formula & system & theory & remark & stable charge across the gap of Si [e] \\
\hline
interstitial O near the SiO$_{2}$/Si(110) interface & 2.0 Å into the Si from interface 1, bonded to 2 Si at charge 0 & r2SCAN & one site in one model; shallow levels aren't counted & 0.00 \\